When Sn5Te7 (space group P-3m1, #164) is calculated with hybrid DFT (HSE06), the density of states within about 0.4 eV of the Fermi level is 0.434 states/eV per atom.

When the Pt2BaAs2 (1 0 0) surface (space group I4/mmm, #139) (4.5 Å film) is calculated with DFT (r2SCAN), the mean distance to the nearest neighbour is 2.653 Å, the distance between the film's outermost nuclei is 2.663 Å and the shortest distance between two atoms is 2.478 Å.

When a neutral missing S atom (site 2 of 4) in Cd5MgS4Te2 (space group Cm, #8) (36-atom cell) is calculated with hybrid DFT (HSE06), the computed widest gap near the Fermi level is 2.101 eV and the computed gap between filled and empty levels is 2.101 eV.

When Sb substituting for Te in a sheet of Mo2SSe2Te (12.5% Sb) is calculated with hybrid DFT (HSE06), the height between the outermost atoms is 3.715 Å, the mean distance from the doped site to its 3 nearest neighbours is 2.784 Å and the change in area per atom is -0.403 %.

When the NiFeGe (11-20) surface (space group P63/mmc, #194) (8.0 Å film) is calculated with N12 (remark: not the ground state), the magnetic moment is 0.82 μB/atom.

We ran DFT (r2SCAN) on La3TiBi5 (space group P63/mcm) and found that its density of states within about 0.4 eV of the Fermi level is 0.411 states/eV per atom.

We ran DFT-LDA on Sb substituting for P (next to 4 In) in GaIn5P4As2 (space group P-4m2, #115) (1 in 8) and found that its computed gap between filled and empty levels is 0.062 eV.

We ran optB88-vdW on the In3AsSb2 (1 0 0) surface (space group C2/m, #12) (9.1 Å film) (remark: doubtful: it includes the strain energy of another functional's geometry) and found that its surface energy is 0.40 J/m2.

When TiWAs2 (space group Pmc21) is calculated with LAK, the density of states within about 0.4 eV of the Fermi level is 0.390 states/eV per atom.

We ran hybrid DFT (HSE06) on Au substituting for Ag in SnHgAg2S2Te2 (space group Fmm2, #42) (1 in 8) (remark: doubtful: the cells may differ in a second way, such as a distortion that only some of them made, so their differences needn't come from the stated change) and found that its computed widest gap near the Fermi level is 0.846 eV and its computed gap between filled and empty levels is 0.846 eV.

When the MoW2ZrN2 (1 1 0) surface (space group P4mm, #99) (4.3 Å film) is calculated with rev-vdW-DF2, the computed band gap is 0.00 eV.

When the (100) surface of Pd4Au2Cu5 (space group C2/m) (6.4 Å film) is calculated with PET-OMat-S (machine-learned potential), the surface energy is 1.50 J/m2.

When the RuTaLiSi (1 1 0) surface (space group F-43m, #216) (6.4 Å film) is calculated with SevenNet-0 (machine-learned potential), the surface energy is 1.24 J/m2.

When HfSc2B6 (space group P6/mmm, #191) is calculated with r2SCAN+SOC (remark: doubtful: it includes the strain energy of another functional's geometry), the formation energy is -0.98 eV/atom.

When a neutral Se-on-Mo antisite in W3MoSe4Te4 (space group P-6m2) (48-atom cell, from the pure elements) is calculated with PET-OMat-S (machine-learned potential) (remark: doubtful: it includes the strain energy of another functional's geometry), the formation energy is 4.20 eV.

When a neutral missing Ni atom (9-fold site) in Ni3Pt3Ge4 (space group Amm2, #38) (30-atom cell) is calculated with hybrid DFT (HSE06), the density of states within about 0.4 eV of the Fermi level is 0.300 states/eV per atom.

We ran DFT (r2SCAN) on B19 AuTi martensite and found that its formation energy is -0.48 eV/atom.

When a (100)-cut slab of Zn2BeTe3 (about 8 Å thick ({110} on the underlying cubic axes), with O for the outermost Te) is calculated with PBEsol+D3, the computed band gap is 1.13 eV.

We ran DFT (r2SCAN) on AgCd2Au7 (space group Cm, #8) and found that its volume is 17.9 Å³/atom.

We ran SevenNet-l3i5 (machine-learned potential) on the IrMn2Si (1 1 0) surface (space group F-43m, #216) (8.1 Å film) and found that its surface energy is 1.83 J/m2.

When the Ba2CN2Br2 (0 1 0) surface (space group C2/m, #12) (6.9 Å film) is calculated with DFT-LDA (remark: doubtful: it includes the strain energy of another functional's geometry), the surface energy is 0.46 J/m2.

We ran DFT (r2SCAN) on the Cu4PdPt5 (1 0 1) surface (space group P4/mmm, #123) (10.8 Å film) and found that its work function is 4.99 eV.

When the Zn2IrMg2 (0 0 1) surface (space group C2/c, #15) (9.9 Å film) is calculated with r2SCAN+D3(BJ), the surface energy is 1.58 J/m2.

When the (11-20) surface of CoPd (space group P-6m2) (4.0 Å film) is calculated with HSE12s, the work function is 4.35 eV.

When AlCuSTe (space group Ama2, #40) is calculated with hybrid DFT (HSE06), the volume is 23.0 Å³/atom.

When Pd3Ni2CoTi6 (space group Cmmm, #65) is calculated with WC (remark: doubtful: it includes the strain energy of another functional's geometry), the formation energy is -0.46 eV/atom.

When Ga3Al4N7 (space group C2/m) is calculated with DD-RSH-CAM, the computed widest gap near the Fermi level is 4.323 eV and the computed gap between filled and empty levels is 4.323 eV.

When the Zr5Mg4 (1 0 0) surface (space group I4/mmm, #139) (9.4 Å film) is calculated with DFT-LDA, the work function is 3.58 eV.

When the PtIr5 (1 1 0) surface (space group P4/mmm, #123) (7.7 Å film) is calculated with DFT (PBEsol), the surface energy is 3.15 J/m2.

When neutral antisite Sn on the Cu sublattice (site 2 of 6) in Sn4Cu11Ni (space group Pmm2, #25) (32-atom cell) is calculated with DFT (r2SCAN), the mean outward shift of the defect site's first shell of neighbours is 0.083 Å and the largest shift of a host atom is 0.217 Å.

We ran LAK on Se substituting for Bi in rhombohedral Bi2Te3 (space group R-3m) (25% Se) and found that its computed gap between filled and empty levels is 0.000 eV.

We ran DFT (r2SCAN) on MnTiF6 (space group Fm-3m) (remark: doubtful) and found that its electron effective mass is 3.50 m_e.